HSE06 gives H at an interstitial site paired with Si on the Hf site in ferroelectric orthorhombic hafnium oxide (charge 0, spin 1/2, about C1 symmetry, nucleus: Hf with 7 O at 2.09 to 2.28 Å, 3.29 Å from the atom with the most spin) (remark: this charge is never the stable one; the electron may be partly the host's own; the isotropic part lacks core polarization) an A_iso(¹⁷⁷Hf) of 7.08 MHz and a dipolar ¹⁷⁷Hf hyperfine coupling constant T (A∥ = a_iso + 2T) of 0.62 MHz.

r2SCAN on HSE06 geometries gives W on the Hf site paired with Ga on the Hf site in ordered Hf0.5Zr0.5O2 (Pc) (polar orthorhombic phase, Hf and Zr in alternate (001) planes, charge -2, spin 3/2, about C1 symmetry, nucleus: Hf with 7 O at 2.04 to 2.26 Å, 3.43 Å from the atom with the most spin) (remark: hardly checked against measurements for such a metal; the isotropic part lacks core polarization) an A_iso(¹⁷⁷Hf) of 4.23 MHz and a dipolar ¹⁷⁷Hf hyperfine coupling constant T (A∥ = a_iso + 2T) of 0.17 MHz.